When the two-terminal structure with fcc Ir(111) leads joined by a bcc Mo(110) film of 2 atomic layers (listed from the bottom up, matched at 15:14:15 surface cells, strained by up to 1.4%, each crystal's close-packed rows turned from the last one's by 11° then 11°, the two leads aligned) is calculated with r²SCAN (remark: this method missed its lab check; an idealized interface; a layer is distorted or partly rebuilt; a lower structure may exist), the work of adhesion between the Mo and the upper Ir is 5.87 J/m². We ran DFT-LDA on polar orthorhombic (Pca21) Hf0.5Zr0.5O2 with Al on 6.25% of the cation sites, Sc on 6.25% of the cation sites and compensating vacancies on 3.12% of the O sites (stress-free, one quasi-random Hf14Zr14Al2Sc2O62 cell) (remark: not checked against measurements; a more distorted form of the stress-free polar phase is lower) and found that its lattice constant a is 5.154 Å, its b lattice parameter is 4.991 Å and its c lattice parameter is 4.993 Å. We ran r²SCAN+rVV10 on Cd-doped polar orthorhombic HfO₂ (Pca2₁) with Cd on 3.12% of cation sites and charge-compensating vacancies on 1.56% of O sites (stress-free, one quasi-random Hf31CdO63 cell, uniform polarization reversal through the tetragonal structure) (remark: this method missed its lab check; real films switch at far lower fields) and found that its intrinsic coercive field for forward switching, from the steepest slope of the energy path is 16.4 MV/cm and its theoretical intrinsic coercivity from the steepest slope of the polarization-reversal path, backward is 13.9 MV/cm. We ran r²SCAN ΔSCF on a vacancy of Ga next to interstitial H in CuAu-I ordered InGaAs2 (P-4m2) (In and Ga in alternate (001) planes (the real alloy is mostly random), charge -2, atom: As with 1 H at 1.51 Å, 1 Ga at 2.46 Å and 2 In at 2.62 Å, 1.5 Å from the defect) (remark: such values missed their lab check; one k-point can split like atoms by about 0.3 eV) and found that its As 3d binding energy shift with respect to the pristine bulk is -0.03 eV, its initial-state term of ΔEB(As 3d) (defective minus perfect crystal) is -0.26 eV and its screening contribution to the As 3d binding-energy shift with respect to the pristine crystal is 0.23 eV. When a surface Ga atom (bonded to 3 O, and to W of the adsorbate; 1.8 Å below the adsorbate-free surface's top heavy atom) beside intact adsorbed W(CO)6 on clean amorphous InGaZnO₄ (coverage 0.86 per nm²) is calculated with HSE06 ΔSCF on r²SCAN+rVV10 geometries (remark: its lab check passed, but had no case like this; one small patch, and a learned potential made the glass; a bond of the surface opens), the Ga 2p3/2 binding energy shift relative to the substrate peak is -0.04 eV. We ran GGA-PBEsol on Cl substituting for Co at the coincidence interface of Si-terminated CoSi2(111) with N-terminated WC-type TaN(0001) (one solute atom per 0.86 nm², matched at 7:12 surface cells, rotated by 10.9°, TaN strained by -2.2% and -2.2%) (remark: the same calculation in r2SCAN missed its lab check; an idealized interface, with no sites tried inside the TaN; a lower structure may exist; the clean interface may be only metastable; the conductor would break within itself first; the fracture surfaces are metastable) and found that its Rice-Wang ΔW_sep per solute, solute retained on the cleaved CoSi₂ surface (< 0 embrittling) is -2.03 eV. We ran ωB97M-V//ωB97X-D3(BJ) on the reaction TaF₃Cl₂(g) + e⁻ → TaF₂Cl₂⁺(g) + F(g) + 2e⁻ (remark: not checked against measurements) and found that its thermochemical onset at 0 K is 13.10 eV. We ran HSE06 on r²SCAN+rVV10 geometries on O-bound H⁺ at the 180° DW on (100) in o-HfO₂ (Pca2_1) (with the tetragonal pattern reversed and the polar layers in register, charge +1, defect at (0.25, 0.75, 0.25) of the non-polar parent's cell, 3-fold O site, one defect per 51 Å² of wall, wall moving with oxygen crossing the cation plane) (remark: not checked against measurements; uncorrected for its images' field, which can attract the wall) and found that its activation energy for the domain wall to step through the defect (easier direction) is 0.006 eV, its domain-wall step barrier through the defect, harder direction is 0.234 eV, its overall barrier to wall passage through the defect, lower-barrier direction is 0.484 eV and its overall energy barrier for the domain wall to pass the defect, harder direction is 0.489 eV. When gaseous C5Me5 (name: pentamethylcyclopentadienyl radical) is calculated with binary-encounter-Bethe (BEB) theory on Hartree-Fock orbitals with an ωB97M-V threshold, the maximum of the total ionization cross section σ_ion(E) for electron collisions is 23.9 Å². We ran optB88-vdW//rev-vdW-DF2 on SiF3I adsorbed on Ni/Si-terminated NiSi(010) (axes b < a < c) (remark: the same calculation in rev-vdW-DF2 missed its lab check on binding energies) and found that its ΔG_ads (harmonic approximation, 200 °C, 10 Pa) is 0.75 eV, its ΔG_ads (harmonic approximation, 300 °C, 10 Pa) is 0.98 eV and its ΔG_ads (harmonic approximation, 400 °C, 10 Pa) is 1.22 eV. When the gas-phase reaction GaI3 + H2S → GaI2(SH) + HI is calculated with transition-state theory on r²SCAN-D4//PBE0-D3(BJ) (remark: not checked against measurements; the saddle lies below the separated products; the barrier from the reactants' complex may be much higher), the log10(k′/s⁻¹), with k′ the pseudo-first-order rate constant at 100 Pa co-reactant and 200 °C is 0.2, the log10(k′/s⁻¹), with k′ the pseudo-first-order rate constant at 100 Pa co-reactant and 300 °C is 0.7 and the log10(k′/s⁻¹), with k′ the pseudo-first-order rate constant at 100 Pa co-reactant and 400 °C is 1.0. We ran PBE0-D3(BJ)/SMD//B3LYP-D4 with 12 explicit outer waters on the aqueous half-reaction [RuO2F(OH)2]⁻ + H2O + 2 H⁺ + 2 e⁻ ⇌ [RuF(OH)4(H2O)]⁻ (remark: the method's mean absolute error on like measurements is 0.19 V; a closed shell was kept, though an open one is lower; a structure keeps a stray imaginary mode) and found that its standard reduction potential vs. SHE is 1.19 V.